When Mn₃OPt (P4̄m2) (+1.6% uniaxial strain parallel to [110]) is calculated with DFT (PBEsol) (remark: doubtful: the cells may differ in a second way, such as a distortion that only some of them made, so their differences needn't come from the stated change), the density of states N(E) averaged over approximately E_F ± 0.4 eV is 0.900 states/eV per atom, the electron spin polarization in an energy window around E_F is 2.95 %, the largest atomic spin magnetic moment is 2.784 μ_B and the E_strained − E_unstrained is 0.865 meV per atom. We ran PET-OMAD-S+D3(BJ) (machine-learned potential) on Ge₂HfO₈Zr (Pmmm) and found that its mean atomic volume is 11.0 Å3/atom. We ran revTPSS on Ti2TaVSi4 (Pmmm) and found that its mean atomic volume is 14.1 Å3/atom. When Co3Au (Pm-3m) (+4.5% uniaxial strain along [111], other dimensions held) is calculated with DFT (PBE), the magnetic moment per atom is 1.32 μ_B/atom. When ScNi2 (Fd-3m) (+1% biaxial strain in the (001) plane) is calculated with DFT (PBEsol), the density of states N(E) averaged over approximately E_F ± 0.2 eV is 0.721 states/eV per atom, the E_strained − E_unstrained is 1.582 meV per atom and the average in-plane stress (tensile positive) is 1.984 GPa. When Br₃Cl₃Sc₂ (R3) is calculated with DFT (LDA), the computed lowest direct band-gap energy E_dir is 3.205 eV. When Hf₅N₆Zr (P6̄m2) is calculated with AM05, the density of states N(E) averaged over approximately E_F ± 0.4 eV is 0.241 states/eV per atom. When As₂Au₂S₃Se₂Te (Cm) is calculated with PET-OMAD-S (machine-learned potential) (remark: without LO-TO splitting), the ω_max(Γ) is 383 cm-1. Measurements on BeO (P63mc) find a band gap of 10.6 eV. When wurtzite BeO is calculated with hybrid DFT (HSE06), the computed lowest direct band-gap energy E_dir is 9.506 eV. When LaO₃Y (P3m1) ((0001) in-plane biaxial strain of -2.4%) is calculated with rev-vdW-DF2, the computed lowest direct band-gap energy E_dir is 4.466 eV. We ran DFT (PBEsol) on MnHfO3 (R3c) (remark: not the ground state) and found that its mean atomic volume is 11.8 Å3/atom. We ran DFT (r2SCAN) on Ba₂O₆SnTi (P4/mmm) (+2% (110) biaxial strain, out-of-plane dimension fixed) and found that its E_strained − E_unstrained is 11.75 meV per atom and its average in-plane stress (tensile positive) is 7.111 GPa.